First-principles data

When tetragonal Sr2CaCu2 (space group P4/mbm) is calculated with SOGGA, the density of states within about 0.4 eV of the Fermi level is 0.646 states/eV per atom.

When monoclinic KNaLi4Ag2I8 (space group Cm) is calculated with GGA-PBEsol, the mean electronic relative permittivity is 3.467 and the long-wavelength refractive index (mean over directions) is 1.862.

When Zn substituting for Al (site 2 of 4) in TiWPt2Al4 (space group Pmm2) (1 in 16) is calculated with GGA-PBEsol, the substitution energy is 0.53 eV.

When the (1 0 0) surface plane of monoclinic BaInGa2Ge (space group C2) (4.8 Å film) is calculated with HSE06 (remark: doubtful), the density of states within about 0.2 eV of the Fermi level is 0.746 states/eV per atom.

When the (0 1 0) surface plane of monoclinic CuSnBiTe3 (space group P2_1/m) (8.5 Å film) is calculated with GGA-PBEsol, the electron affinity is 3.98 eV.

When an isolated sheet of orthorhombic Cr2Se2ClI (space group Pmm2) (1 layer) is calculated with rVV10, the magnetic moment is 1.00 μB/atom.

We ran HISS on the (0001) surface of Ni2AgIn2 (space group P-3m1) (10.4 Å film) (remark: doubtful: it includes the strain energy of another functional's geometry) and found that its surface energy is 1.19 J/m2.

We ran rVV10 on the Cu_i (q = 0) defect in rhombohedral LaHCl2 (space group R3m) (28-atom cell, from the pure elements) and found that its formation energy is 2.78 eV.

When the Vac_Se (q = 0) defect (site 1 of 3) in trigonal HfZrSe3Te (space group P-3m1) (36-atom cell, from the pure elements) is calculated with r2SCAN+D3(BJ), the formation energy is 4.15 eV.

When the (1 0 0) surface plane of tetragonal Cs2CdGeTe4 (space group I-42m) (9.0 Å film) is calculated with HSE06, the surface energy is 0.15 J/m2.

When La2Sc2BiSb (space group I4mm) is calculated with SevenNet-0 (machine-learned potential), the elastic constant C44 is 15.46 GPa, the Poisson's ratio (Hill average) is 0.380, the longitudinal speed of sound in a polycrystal is 3.420 km/s, the transverse speed of sound in a polycrystal is 1.502 km/s and the elastic Debye temperature is 163.1 K.

When the Vac_Ga (q = 0) defect (site 2 of 3) in tetragonal ZnGa8Al2 (space group P4/mmm) (33-atom cell, from the pure elements) is calculated with HSE06 (remark: doubtful: it includes the strain energy of another functional's geometry), the formation energy is 0.15 eV.

When the S_Br defect in tetragonal K2PtBr4 (space group P4/mmm) (1 in 16) is calculated with r2SCAN+D3(BJ), the computed gap between filled and empty levels is 0.605 eV.

We ran HISS on the (001) surface of SbVO4 (space group P21/c) (7.7 Å film) (remark: not the ground state; doubtful) and found that its electron affinity is 4.70 eV.

When orthorhombic Au4InBi (space group Cmcm) is calculated with PET-MAD-S 1.6 (machine-learned potential), the shear modulus (Hill average) is 17.25 GPa, the Young's modulus (Hill average) is 48.72 GPa and the Poisson's ratio (Hill average) is 0.412.

We ran r²SCAN on the Cr_V defect in cubic ZrV4Mo (space group F-43m) (1 in 16) and found that its density of states within about 0.4 eV of the Fermi level is 1.202 states/eV per atom.

When the (010) surface of Ga3AlN4 (space group Cm) (6.3 Å film) is calculated with PBE0@PBE, the electron affinity is 3.08 eV.

When tetragonal Sc4AuZn3 (space group P4/mmm) is calculated with r²SCAN, the lattice constant a is 4.733 Å and the lattice constant c is 6.659 Å.

When the Vac_S (q = 0) defect (site 4 of 5) in rhombohedral Mg2Cd3S5 (space group R3m) (30-atom cell) is calculated with r²SCAN, the mean outward shift of the defect site's first shell of neighbours is -0.323 Å and the largest shift of a host atom is 0.430 Å.

We ran r2SCAN+D3(BJ)-ATM on an isolated sheet of monoclinic V2CdBr6 (space group C2/m) (2 layers) (remark: not the ground state) and found that its largest spin moment on one atom is 2.710 μB.

We ran r²SCAN on the (10-11) surface plane of rhombohedral Co2AuSn4 (space group R-3m) (10.7 Å film) and found that its density of states within about 0.2 eV of the Fermi level is 0.716 states/eV per atom.

We ran SCAN+rVV10 on the (0001) surface plane of hexagonal BaMg3 (space group P6_3/mmc) (10.7 Å film) and found that its density of states within about 0.2 eV of the Fermi level is 0.901 states/eV per atom.

We ran HSE06 on tetragonal BeAl2Te4 (space group I-4) and found that its computed widest gap near the Fermi level is 2.502 eV and its computed gap between filled and empty levels is 2.502 eV.

When Cu3Au-type PdCu3 is calculated with r2SCAN-L, the density of states within about 0.4 eV of the Fermi level is 0.368 states/eV per atom.